| Crystal | System | Method | Remark | ¹¹⁵In NMR quadrupolar coupling parameter C_Q [MHz] | Quadrupolar asymmetry parameter η<sub>Q</sub> |
|---|---|---|---|---|---|
| low-density non-crystalline InGaZnO<sub>4</sub> (mass density 4.75 g/cm³) | In atom (bonded to 4 O; to 5 O without the defect; 2.16 Å from the defect) at an O vacancy (charge 0; the missing O was bonded to 3 In and 1 Ga; nearest metals In at 1.6 Å, In at 2.2 Å, In at 2.5 Å, Ga at 2.6 Å and Zn at 3.4 Å) | r²SCAN | such values missed their lab check, which had only other elements; a learned potential made the glass | -156 | 0.39 |